DFT results

Within PET-OMAD-S (machine-learned potential), Sn3Zn2CdS3Se3 (P31m) is found to have an energy of formation of -0.4 eV/atom.